PbBi2SnO6 in R3, #146 (+2% biaxial strain parallel to (10-10)) was studied in MACE-MPA-0 (machine-learned potential), where its strain energy per atom equals -1.376 meV/atom and its average in-plane stress (σ_xx + σ_yy)/2 (tensile > 0) equals 0.133 GPa.
Within DFT-PBEsol, Zn2Cl3Br in P-6m2, #187 is found to have a theoretical density of 3.595 g/cc, a mean nearest-neighbour distance of 2.383 Å, a lattice parameter a of 4.199 Å, a unit-cell parameter c of 9.589 Å and an average of the 5 shortest interatomic distances from the Zn site of 2.414 Å.
Within DFT-PBE, Ba2Mn2Sb2O in P63/mmc, #194 ([0001] axis strained uniaxially by -1.5%) (remark: doubtful) is found to have a near-Fermi-level density of states (DOS, window half-width ≈ 0.4 eV) of 0.350 states/eV per atom.
Within HSE06@PBE, Ge8SSe7 in Cm (-1.5% uniaxial strain along [010]) is found to have a computed smallest direct gap of 1.419 eV.